Calculated properties

When the (001) face of RbAuCdS2 in Pcca (13.9 Å slab) is calculated with GGA-PBEsol, the ionisation energy is 3.57 eV. We ran r2SCAN+rVV10 on a Vac_Y⁰ center in Ca3Y3AgS8 in R-3m (30-site supercell) (remark: doubtful) and found that its theoretical width of the largest electronic gap close to E_F is 0.347 eV. When YCu2Zn in Pnma is calculated with GGA-PBEsol, the lowest zone-center optical phonon frequency (negative if imaginary) is 37.70 cm-1. We ran r²SCAN on Co2NiCu3Al6 in P1 and found that its D(E) averaged from about 0.4 eV below to about 0.4 eV above E_F is 0.301 states/eV per atom, its spin polarization near the Fermi level is -11.95 % and its maximum local spin moment is 0.764 Bohr magnetons. We ran r²SCAN on CaTi2Ga4 in I4/mmm and found that its theoretical E_g is 0.00 eV. When the (100) surface of LaInO in P4/nmm (6.1 Å film) is calculated with SevenNet-0 (machine-learned potential), the E_surf is 0.54 J/m^2. When a neutral O vacancy (site 2 of 3) in RhAgP2O8 in C2/m (36-atom cell) is calculated with GGA-PBEsol, the mean radial shift ⟨Δr⟩ of the defect's first neighbours (negative if inward) is 0.009 angstrom and the largest displacement of a host atom is 0.731 angstrom. We ran PET-OMAD-S (machine-learned potential) on the (11-20) face of Pt2Zn4AlSi in P-6m2 (8.4 Å slab) and found that its E_surf is 1.32 J/m^2. We ran r²SCAN on the (010) face of K2CdSbH in P2_1/m (9.6 Å slab) and found that its electron affinity is 1.80 eV. When the (001) face of Ba4AgGe in C2/c (12.3 Å slab) is calculated with r²SCAN, the mean nearest-neighbour (NN) spacing is 3.264 angstrom, the film thickness measured between the outermost atomic centers is 10.75 angstrom and the minimum interatomic distance is 3.091 angstrom. We ran GGA-PBEsol on a Ga_Cd center in chalcopyrite CdSiAs2 (1 in every 10 substituted) and found that its energy of substitution is 0.60 eV. When a Li_Ga center in Zr4GaSi in I422 (1 in every 4 substituted) is calculated with MACE-MPA-0 (machine-learned potential), the energy of substitution is 2.17 eV.